Computed values

With RPBE, we obtain for a pristine Zn-O bond near the interface of non-crystalline Al$_{2}$O$_{3}$ on ZnO(11$\bar{2}$0) (0.1 Å into the ZnO from interface 1, total charge 0, reaction: Zn-O + H2 → Zn-H + H-O) (remark: one path at one site in one model; the reactants have a lower arrangement; not checked against measurements) an E$_{TS}$ − E$_{IS}$ of 0.24 eV and an E$_{FS}$ − E$_{IS}$ of -0.20 eV.
With r²SCAN, we obtain for an O vacancy close to the o-Hf$_{0.5}$Zr$_{0.5}$O$_{2}$(100)/a-SiO$_{2}$ heterointerface (3.0 Å into the orthorhombic Hf0.5Zr0.5O2 from interface 1, total charge +2, reaction: H in the O vacancy + H on a nearby anion → the vacancy + H2) (remark: one path at one site in one model; the reactants have a lower arrangement; not checked against measurements) an E$_{TS}$ − E$_{IS}$ of 0.48 eV and an E$_{FS}$ − E$_{IS}$ of 0.11 eV.
Calculations on an O vacancy near the interface of amorphous HfO2 on amorphous SiO2 (model 2) (5.3 Å into the amorphous SiO2 from interface 1, total charge 0, reaction: Si-Si + a free H atom → Si• + H-Si, or a bridge of H) with HISS (remark: one path at one site in one model; not checked against measurements) yield an E$_{TS}$ − E$_{IS}$ of 0.13 eV, an energy of the transition state relative to the final state of 1.88 eV and an E$_{FS}$ − E$_{IS}$ of -1.75 eV.
Calculations on an O monovacancy near the interface of Al$_{2}$O$_{3}$-capped, In-terminated InP(001) (5.8 Å into the amorphous Al2O3 from interface 1, the upper cation-terminated (001) face of InP against Al2O3, total charge +1, reaction: H in the O vacancy → the vacancy + H on a nearby anion) with HSE06 (remark: one path at one site in one model; not checked against measurements) yield an E$_{TS}$ − E$_{IS}$ of 2.28 eV.
With LC-ωPBE, we obtain for a three-coordinate Ge site (all three neighbors Si) close to the interface in SiO$_{2}$-covered unstrained Si$_{0.75}$Ge$_{0.25}$(001) (0.5 Å into the Si0.75Ge0.25 from interface 2, total charge 0, reaction: Ge• + HCl → Ge-Cl + H) (remark: one path at one site in one model; the released atom ends up bonded, not free; not checked against measurements) an E$_{TS}$ − E$_{IS}$ of 1.19 eV, an energy of the transition state relative to the final state of 0.95 eV and an E$_{FS}$ − E$_{IS}$ of 0.25 eV.
With HISS, we obtain for the Si dangling bond with one back bond each to Ge, O and Si near the SiO$_{2}$/Si$_{0.5}$Ge$_{0.5}$(001) interface (Si$_{0.5}$Ge$_{0.5}$ strained to Si) (0.7 Å into the Si0.5Ge0.5 from interface 2, total charge 0, reaction: Si-H + H2O → Si-OH + H2) (remark: one path at one site in one model; the bonds that change differ from those named; an end point may not be fully relaxed; not checked against measurements) an E$_{TS}$ − E$_{IS}$ of 1.76 eV, an energy of the transition state relative to the final state of 1.64 eV and an E$_{FS}$ − E$_{IS}$ of 0.12 eV.
With RPBE, we obtain for an O vacancy near the interface of Al-doped HfO2/SiO2 on Si(001) (2.3 Å into the amorphous SiO2 from interface 2, the first interface of SiO2 with HfO2, total charge 0, reaction: Si-Si + H2 → Si-H + H-Si) (remark: one path at one site in one model; not checked against measurements) an E$_{TS}$ − E$_{IS}$ of 1.84 eV, an energy of the transition state relative to the final state of 2.43 eV and an E$_{FS}$ − E$_{IS}$ of -0.59 eV.
Calculations on an N vacancy near the interface of Si3N4 on the polar faces of Al0.25Ga0.75N (1.8 Å into the amorphous Si3N4 from interface 2, the N face, (000-1), of Al0.25Ga0.75N against Si3N4, total charge +2, reaction: H in the N vacancy → the vacancy + H on a nearby anion) with r²SCAN (remark: one path at one site in one model; not checked against measurements) yield an E$_{TS}$ − E$_{IS}$ of 3.06 eV, an energy of the transition state relative to the final state of 1.21 eV and an E$_{FS}$ − E$_{IS}$ of 1.86 eV.
With HISS, we obtain for an O dangling bond (backed by one Si) near the interface of amorphous SiO$_{2}$ on monolayer MoS$_{2}$ (1.1 Å into the amorphous SiO2 from interface 2, total charge 0, reaction: O-H + H′2 → O-H′ + HH′) (remark: one path at one site in one model; the same calculation in HSE06 missed its lab check) an E$_{TS}$ − E$_{IS}$ of 3.25 eV, an energy of the transition state relative to the final state of 3.20 eV and an E$_{FS}$ − E$_{IS}$ of 0.05 eV.
With HISS, we obtain for an O dangling bond (backed by one Hf) near the interface of amorphous HfO$_{2}$ on monolayer WSe$_{2}$ (1.2 Å into the amorphous HfO2 from interface 1, total charge 0, reaction: O-H → bare O + H on a nearby anion) (remark: one path at one site in one model; not checked against measurements) an E$_{TS}$ − E$_{IS}$ of 1.83 eV.
Calculations on a near-interface Ga-O bond in amorphous SiO$_{2}$/β-Ga$_{2}$O$_{3}$($\bar{2}$01) (0.0 Å into the β-Ga2O3 from interface 1, total charge 0, reaction: Ga-O + HCl → Ga-Cl + H-O) with r²SCAN (remark: one path at one site in one model; the bonds that change differ from those named; not checked against measurements) yield an E$_{TS}$ − E$_{IS}$ of 1.40 eV, an energy of the transition state relative to the final state of 1.58 eV and an E$_{FS}$ − E$_{IS}$ of -0.18 eV.
With r²SCAN+rVV10, we obtain for an N dangling bond bonded to three Ga, close to the interface of SiO$_{2}$ on polar Al$_{0.25}$Ga$_{0.75}$N faces (1.0 Å into the Al0.25Ga0.75N from interface 2, the N face, (000-1), of Al0.25Ga0.75N against SiO2, total charge 0, reaction: N-H + H′2 → N-H′ + HH′) (remark: one path at one site in one model; not checked against measurements) an E$_{TS}$ − E$_{IS}$ of 3.38 eV, an energy of the transition state relative to the final state of 3.38 eV and an E$_{FS}$ − E$_{IS}$ of 0.00 eV.
With RPBE, we obtain for an O vacancy near the interface of amorphous La2O3 on amorphous SiO2 (1.2 Å into the amorphous SiO2 from interface 1, total charge 0, reaction: Si-Si + H2O → Si-OH + H-Si) (remark: one path at one site in one model; a route with other bond changes is lower; the reactants have a lower arrangement; not checked against measurements) an E$_{TS}$ − E$_{IS}$ of 1.70 eV.
Calculations on a Si dangling bond (backed by two O and one Si) near the interface of SiO2 on Si(110) (1.4 Å into the amorphous SiO2 from interface 1, total charge 0, reaction: Si-H + HCl → Si-Cl + H2) with r²SCAN (remark: one path at one site in one model; not checked against measurements) yield an E$_{TS}$ − E$_{IS}$ of 1.27 eV.
With HSE06, we obtain for a normal Si-O bond in the near-interface region of SiO$_{2}$ on the polar faces of GaN (1.3 Å into the amorphous SiO2 from interface 1, the Ga face, (0001), of GaN against SiO2, total charge 0, reaction: among the atoms of Si-O + HCl, a step that breaks O-H and forms O-H) (remark: one path at one site in one model; a more direct path may be much lower; not checked against measurements) an E$_{TS}$ − E$_{IS}$ of 1.10 eV and an energy of the transition state relative to the final state of 1.31 eV.
With RPBE, we obtain for a Si DB backed by three C atoms near the interface of SiO$_{2}$ with the polar faces of 4H-SiC, interface model 3 (0.6 Å into the 4H-SiC from interface 1, the Si face, (0001), of 4H-SiC against SiO2, total charge 0, reaction: Si• + H2O → Si-OH + H) (remark: one path at one site in one model; the released atom ends up bonded, not free; the top is that of the reactants' approach, before the bond breaks; not checked against measurements) an E$_{TS}$ − E$_{IS}$ of 0.04 eV and an energy of the transition state relative to the final state of 1.97 eV.